Cd3HgS2Se2 (Cm), (010) surface, 6.5 Å film / PBE+D3 (remark: doubtful: it includes the strain energy of another functional's geometry) / E$_{surf}$: 0.4 J/m²
orthorhombic AlNi$_2$Y$_2$(100) slab (#71), 8.3-Å-thick slab / AM05 / DOS within ~0.2 eV of E$_F$: 0.874 states/eV per atom